HF-induced Si-Si cleavage of the SiGe model cluster SiH2(OH)-Si(GeH3)3 in water, 3 additional explicit water molecules, 1 M etchant, associative mechanism
functional: LC-ωPBE-D3(BJ)/SMD//B3LYP-D4
remark: this method missed its lab check
overall free-energy barrier ΔG‡ (25 °C, largest climb from the reactants or any earlier minimum): 85.9 kJ/mol
log10 k (Eyring, per bond, k in s⁻¹, 25 °C, 1 M etchant): -2.3

(101) face of alpha-cristobalite (SiO2) bearing 4.9 silicon-bonded CH3 groups per square nanometer, Al atom (bonded to 3 Cl, and to O of the surface) of intact adsorbed AlCl3, at a coverage of 0.61/nm²
functional: PBEsol ΔSCF on r2SCAN+rVV10 geometries
remark: its lab check passed, but had no case like this; its calibration, in a metal, may not carry over
Al 2p3/2 BE (vs. E_vac of the adsorbate-free surface, one-point calibration to experiment): 79.94 eV

an isolated pair of neutral Fe and Tl atoms, lowest electronic state found, relative to the separate atoms
functional: scalar-relativistic r2SCAN
remark: not checked against measurements
interaction energy at a separation of 0.35 Å: 7556.8 eV
interaction energy at a separation of 0.4 Å: 5146.2 eV
interaction energy at a separation of 0.45 Å: 3631.7 eV
interaction energy at a separation of 0.5 Å: 2628.6 eV
interaction energy at a separation of 0.6 Å: 1414.1 eV
interaction energy at a separation of 0.7 Å: 785.5 eV

amorphous In-Ga-Zn oxide (In:Ga:Zn = 2:1:1), Zn atom (bonded to 4 O; 3.72 Å from the defect) at an O vacancy (charge 0; the missing O was bonded to 1 In, 1 Ga and 2 Zn; nearest metals In at 1.5 Å, Ga at 1.8 Å, Zn at 1.8 Å, Zn at 2.8 Å and Ga at 3.7 Å)
functional: HSE06 on r2SCAN geometries
remark: such values missed their lab check; a learned potential made the glass
⁶⁷Zn NQCC (C_Q): 30.9 MHz

amorphous indium gallium zinc oxide with an atomic ratio of In:Ga:Zn = 10:1:1, In atom (bonded to 6 O; 2.53 Å from the defect) at interstitial H (charge -1; as a hydroxyl; nearest metals In at 2.4 Å, In at 2.5 Å, In at 2.5 Å, In at 2.6 Å and In at 3.1 Å)
functional: r2SCAN meta-GGA
remark: such values missed their lab check, which had only other elements; a learned potential made the glass; it may ionize in a larger cell; metals trap two of the electrons, and in HSE06 such forms are almost never as stable as charge +1; includes a lasting rearrangement of the glass
indium-115 quadrupolar coupling C_Q: -159 MHz
ηQ: 0.34

clean ruthenium (0001) surface, reaction [C6H17N2Si]* + HfI4 → I* + [C6H17N2Si]HfI3* at a full inhibitor layer of bis(dimethylamino)dimethylsilane (bound by SiMe2(NMe2)2 → SiC6H17N2* + ½ H2; 1.9 per nm²), 1.57 nm² surface unit cell
functional: r2SCAN+rVV10
remark: an unconfirmed saddle
Bader charge of the reacting Ru atom at the transition state: -0.07 e
Bader charge of the reacting N atom at the transition state: -1.47 e
Bader charge of the reacting Hf atom at the transition state: 1.99 e
Bader charge of the reacting I atom at the transition state: -0.47 e

CH3CHCH on the Si-terminated (111) surface of C54-phase TiSi2
functional: rev-vdW-DF2
total net Bader charge summed over the adsorbate atoms: -1.24 e
adsorption-induced work function shift Δφ for a surface area of 1.36 nm² per adsorbate: -0.27 eV
highest harmonic vibrational frequency of the adsorbate: 3041 cm^-1

Si(001)-(2×1):Cl surface, apart from the reacting sites, reaction Si4H10(g) → Si2H5* + Si2H5* (dissociative adsorption) at the two atoms of one dimer (bare Si and bare Si), surface cell area 2.36 nm²
functional: RPBE//r2SCAN+rVV10
remark: r2SCAN+rVV10 missed its lab check on barriers; a lower path may exist
activation barrier relative to the adsorbed state: 0.60 eV
ΔETS with reactants at infinite separation as reference: 1.02 eV
backward reaction barrier: 2.00 eV
maximum uphill energy along the reaction pathway, from any state to any later one: 1.02 eV

ionization of aqueous CH2O2 to CHO2⁻ and H⁺, ligand, in any protonation state: formate
functional: PBE0-D3(BJ)/SMD//B3LYP-D4 with no outer waters and a literature proton hydration energy
remark: the same calculation in ωB97M-V/SMD missed its lab check; the method's mean absolute error on like measurements is 3.8 log units
negative base-10 logarithm of the acid dissociation constant at 25 °C: 6.6

bare wurtzite ZnO(10-10), ordered monolayer of the phosphonic acid C18H39O3P (R-PO(OH)2 → RPO3H* + H*, R = octadecyl, H* on a surface anion)
functional: r2SCAN+rVV10 on rev-vdW-DF2 geometries
remark: not checked against measurements; a small difference, which magnifies errors; at one density or more, a proton has passed between the heads, so the equation gives their average form
ΔE per added molecule (2.98 → 3.98 molecules/nm², ΔE < 0 favorable): -3.6 eV

outward diffusion of O at the Ru/Si-terminated CsCl-type RuSi(110) surface, O areal density 1.4 nm⁻², from the energetically preferred site 2.15–4.3 Å below the surface to that in the top 2.15 Å
functional: BEEF-vdW + harmonic transition-state theory on rescaled rev-vdW-DF2 geometries and vibrations
remark: not checked against measurements
log₁₀ rate constant (s⁻¹) at 200 °C: 9.2
log₁₀ rate constant (s⁻¹) at 300 °C: 9.9
log₁₀ rate constant (s⁻¹) at 400 °C: 10.3

gaseous Ta(SiH3)Cl4
functional: PBE0-D3(BJ)
R(Ta-Si), central atom-ligand: 2.635 Å
shortest Ta-Cl distance, centre to ligand: 2.257 Å
max. Ta-Cl bond length (central atom to ligand): 2.295 Å
IAO charge on the central Ta: 1.14 e
q_Bader(Ta), central atom: 2.15 e

amorphous In-Ga-Zn oxide (In:Ga:Zn = 5:1:6), O atom (bonded to 1 In and 3 Zn; 3.43 Å from the defect) at interstitial H (charge +1; as a hydroxyl; nearest metals Zn at 2.4 Å, Zn at 2.5 Å, In at 2.5 Å, Zn at 2.5 Å and Ga at 2.6 Å)
functional: r2SCAN meta-GGA
remark: not checked against measurements; a learned potential made the glass; without the cell's charged background, about 0.2 eV higher per unit of positive charge; with the core hole its sign may differ
O 1s binding energy shift without final-state effects, relative to the O average in the defect-free film: 0.49 eV
O 1s BE shift (initial state only, same atom, defective minus pristine): 0.23 eV

antipolar orthorhombic (Pbca) HfO2 with Si on 6.25% of the cation sites, clamped to the polar phase's (001) plane at -1% biaxial strain, in its own lowest orientation, one quasi-random Hf30Si2O64 cell
functional: r2SCAN meta-GGA
remark: not checked against measurements
smallest pseudocubic lattice constant: 4.947 Å
length of the middle pseudocubic axis: 5.055 Å
largest pseudocubic lattice parameter: 5.245 Å

OH-terminated amorphous Al2O3 (7.2 OH nm⁻²), reaction [C6H6N]* + MoCl5 → Cl* + [C6H6N]MoCl4 at a full inhibitor layer of aniline (bound by aniline + OH* → C6H6N* + H2O; 4.5 per nm²), less one molecule per cell,, 1.11 nm² surface unit cell
functional: r2SCAN+rVV10
remark: not checked against measurements; one patch of a glass that a learned potential made; the slab has a lower form
overall reaction energy, separated reactants to separated products: -0.58 eV

gaseous tantalum pentaiodide (TaI5), I atom (bonded to Ta; I-Ta 2.71 Å; one of 2 alike), isolated gas-phase molecule
functional: r2SCAN ΔSCF on r2SCAN+rVV10 geometries
remark: its lab check passed, but lacked some of these elements
iodine 3d5/2 ionisation energy referred to the vacuum level and calibrated against one measured line: 625.67 eV
EB(I 3d5/2) − EB(I 3d5/2, I bonded to H in HI gas): -1.89 eV
initial-state contribution to the iodine 3d5/2 chemical shift from iodine bonded to hydrogen in HI vapour: -0.21 eV
final-state contribution to the I 3d5/2 core-level shift relative to I bonded to H in gas-phase HI: -1.68 eV

polar orthorhombic (Pca21) HfO2 with Ce on 6.25% of the cation sites, (111)-oriented film, ε = -1% (biaxial), one Hf30Ce2O64 special quasirandom structure, monodomain, x1 along the long cell axis, x3 along P referenced to fluorite
functional: r2SCAN+rVV10
clamped-ion piezoelectric coefficient e33: 0.63 C/m²
internal-strain term of e33: -2.21 C/m²
clamped-ion elastic stiffness C33: 456 GPa

a-MoO3 with 4.1 OH/nm² (Mo native oxide model), MoF6 adsorbed, 1.46 nm² surface unit cell
functional: r2SCAN+rVV10
remark: not checked against measurements; one patch of a glass that a learned potential made
molecular adsorption energy (negative if bound): -0.50 eV

polar orthorhombic (Pca21) HfO2 with La on 6.25% of the cation sites and Nb on 6.25% of the cation sites, (001) film at 0% biaxial strain, one quasi-random Hf28La2Nb2O64 cell
functional: r2SCAN+rVV10
average Born effective charge of La: 4.34 e
average Born effective charge of Hf: 5.24 e
average Born effective charge of Nb: 6.17 e
average Born effective charge of O: -2.62 e

(La, F)-codoped HfO2 in the antipolar Pbca structure (3.12% cation and 1.56% anion substitution, respectively), zero pressure, one Hf31LaO63F SQS
functional: r2SCAN+rVV10
Bader charge of La (average): 2.16 e
Bader charge of Hf (average): 2.73 e
Bader charge of O (average): -1.36 e
Bader charge of F (average): -0.81 e

IrH(CO)4* + O* → IrH(CO)3* + CO2* step on the (111) surface of Ir
functional: harmonic transition-state theory on optB88-vdW//rev-vdW-DF2
remark: the same calculation in rev-vdW-DF2 missed its lab check on barriers; only an estimate, as no saddle converged; a reactant or product has no intact minimum
log₁₀(k_−1/s⁻¹), reverse step, per site with θ = 1 for each reacting adsorbate, T = 300 °C: 5.7

IrAl (space group Pm-3m), free-standing [111] NW (diameter 0.81 nm), Al10Ir10 per period, 20 atoms in total
functional: PBEsol on rescaled r2SCAN geometries
Fermi-level DOS per atom: 0.604 states/(eV atom)

a-InGaZnO4 (low density, 5.24 g/cc), O atom (bonded to 2 In and 1 Ga; 3.60 Å from the defect) at an O vacancy (charge 0; the missing O was bonded to 1 In, 1 Ga and 1 Zn; nearest metals Ga at 1.5 Å, In at 1.9 Å, Zn at 3.0 Å, Zn at 3.4 Å and Zn at 3.7 Å)
functional: r2SCAN meta-GGA
remark: such values missed their lab check; a learned potential made the glass
electric quadrupole coupling constant C_Q of the O-17 nucleus: 4.54 MHz
ηQ: 0.46

4H-SiC, Si on the C site, 4H polytype, charge +1, spin 1/2, on the quasi-cubic site of C, about C1 symmetry, nucleus: C with 4 Si at 1.85 to 1.90 Å, 3.18 Å from the atom with the most spin
functional: DD-PBE0 on HSE06 geometries
¹³C isotropic hyperfine parameter a_iso: 3.66 MHz
axial component b of the carbon-13 hyperfine tensor (A∥ = a + 2b): 3.71 MHz
Voronoi spin population of the atom: 0.032 electrons

O vacancy with added NH near the interface of amorphous HfO2 on amorphous InGa3Zn2O8, 0.7 Å from interface 1 on the amorphous InGa3Zn2O8 side
functional: HSE06 hybrid DFT
remark: one site in one model; the passivant doesn't stay bonded at the defect
total spin magnetic moment (q = +1): 1 μB
largest atomic Hirshfeld spin population, on N, charge state +1: 0.80 μB

Ge-monolayer-covered Si(001)-(2×1), H-terminated except at the reaction site, reaction SnH2* → Sn* + H2(g) (elimination from an adsorbed fragment; the group's H leaves with one of its own H atoms) bridging neighbouring atoms of two dimers in one row (Ge and Ge), surface cell area 2.36 nm²
functional: rev-vdW-DF2//r2SCAN+rVV10
remark: not checked against measurements
barrier height: 1.38 eV
Ea,rev (from adsorbed products): 1.19 eV

nitrogen incorporated in place of oxygen in an amorphous In-Zn-O network (In-to-Zn ratio of 5 to 1), at an O site with original Zn–O bonds of 1.97 and 2.01 Å and In–O bonds of 2.16 and 2.18 Å, EF at the CBM, referenced to ½N2 and ½O2
functional: HISS
remark: a learned potential made the glass; not checked against measurements, and a related check on crystals missed; one site in one model
energy of formation for charge state +1: 5.42 eV
energy of formation for charge state -1: 4.14 eV

Ia-3 In2O3 with 9.5×10²⁰ Cl atoms/cm³ occupying 2.08% of the O positions, non-SOC calculation, ordered array of neutral impurities, host at its undoped r2SCAN lattice constants
functional: HSE06 on r2SCAN geometries
remark: not checked against measurements
free-electron count per dopant: 1
calculated host Eg without dopants: 2.587 eV

slab model of the orthorhombic Pca21 Hf0.5Zr0.5O2 (111) surface (free-standing, 5 cation layers), polar axis along [001], Hf and Zr ordered in alternate layers, 1×2 supercell, F⁻ adsorbates (positive face) paired with substitutional F_O (negative face), 1 of each per 91 Å²
functional: r2SCAN+rVV10
remark: not checked against measurements; the k-mesh can miss a band edge
χ (bulk CBM, P⁺ surface): 2.62 eV
electron affinity from the bulk CBM at the negative polar surface: 3.19 eV

wurtzite AlN with 25% La on the cation sublattice, zero pressure, one Al36La12N48 SQS
functional: GGA-PBEsol
remark: the same calculation in r2SCAN+rVV10 missed its lab check
thickness-extensional coupling factor squared, k_t²: 4.0 %

ZrCo2Si2 (space group I4/mmm)
functional: HSE06 hybrid DFT
remark: not checked against measurements; this method has a lower state, which isn't used
ballistic conductance per unit area across the (001) plane: 0.696 ×10¹⁵ S/m²
ballistic conductance per unit area across the (100) plane: 0.463 ×10¹⁵ S/m²
ballistic conductance per unit area across the (110) plane: 0.442 ×10¹⁵ S/m²
ballistic conductance per unit area across the (101) plane: 0.499 ×10¹⁵ S/m²
ballistic conductance per unit area across the (111) plane: 0.472 ×10¹⁵ S/m²
orientation-averaged ballistic conductance per unit area: 0.544 ×10¹⁵ S/m²

dissociative electron ionisation of isolated IrH(PF3) (products: IrH, PF3⁺, 2 e⁻)
functional: r2SCAN-D4//ωB97X-D3(BJ)
remark: not checked against measurements; includes a large, rough spin-orbit shift
thermochemical threshold Eth(0 K): 13.53 eV